Y5ZnTe4 (I4/m, No. 87) by r2SCAN+rVV10 => shear modulus 36.0 GPa, elastic modulus 90.4 GPa, Poisson coefficient 0.26, volumetric mass density 5.97 g cm⁻³, bulk modulus B 61.7 GPa, Ranganathan–Ostoja-Starzewski anisotropy index 1.4
MgNi4P2 (R-3m, No. 166) by DFT-r2SCAN => L* 78, a* -1, colour coordinate b* 0.00, CIELAB chroma C* 1
KI (Pm-3m) by r2SCAN+rVV10 => shear modulus 8.8 GPa, elastic modulus 22.3 GPa, Poisson coefficient 0.28, volumetric mass density 3.62 g cm⁻³, bulk modulus B 16.6 GPa, Ranganathan–Ostoja-Starzewski anisotropy index 1.9; vs measured: bulk modulus 24.2 GPa (8-coordinate, high-pressure phase); KI (Fm-3m): shear modulus 6 GPa, Poisson's ratio 0.3, density 3.13 g/cm³ (theoretical density); KI (NaCl structure, Fm-3m): Young's modulus 15.34 GPa (polycrystal, 298 K, Voigt-Reuss-Hill average of single-crystal constants, from single-crystal elastic constants)
MnPdAu2 (P4/mmm, No. 123) by DFT-r2SCAN => interband imaginary permittivity ε″ at 3 eV 13, interband imaginary permittivity ε″ at 5 eV 5.2
NbMnPt6 (P4/mmm) by DFT-r2SCAN => real permittivity ε′ at 633 nm 8.0, optical dielectric constant (imaginary part, 633 nm) 41
BaPtGa4 (Pmma, No. 51) by DFT-r2SCAN => mean atoms-in-molecules (AIM) charge on Ba 1.22 e, mean atoms-in-molecules (AIM) charge on Pt -1.43 e, mean atoms-in-molecules (AIM) charge on Ga 0.05 e
CaPtGa3 (I4mm) by DFT-r2SCAN => NN Pt–Ga separation 2.45 angstrom, NN Ca–Ga separation 3.20 angstrom
Ca3CdN (Pm-3m) by DFT-r2SCAN => ⟨V_Bader⟩(Ca) 15.3 Å^3, ⟨V_Bader⟩(Cd) 51.8 Å^3, ⟨V_Bader⟩(N) 21.5 Å^3
CdIrBr6 (C2/m, No. 12) by r2SCAN+rVV10 => electron band mass 8.10 m₀
Li2AgSn2 (I41/amd, No. 141) by DFT-r2SCAN => interband imaginary permittivity ε″ at 3 eV 18, interband imaginary permittivity ε″ at 5 eV 5.1
Cs4PoO4 (P-1) by DFT-HSE06 => theoretical band gap 3.25 eV
Rb2BiPuO6 (Fm-3m) by r2SCAN+U => absolute value of the spin moment μS at the Pu site (SOC included) 1.31 Bohr magnetons